Calculated properties

bond scission of adsorbed HCN that gives CN* and H* on ruthenium (10-11) by r²SCAN+rVV10//rev-vdW-DF2 (remark: the same calculation in rev-vdW-DF2 missed its lab check) → forward activation barrier from the adsorbed reactant 0.43 eV, TS energy vs. gas-phase reactant -2.24 eV